Calculated properties

LaCu2Sn3 (space group P6/mmm, hexagonal); PBEsol (remark: doubtful); electronic DOS in a window of about ±0.2 eV centered on the Fermi energy: 0.445 states/eV per atom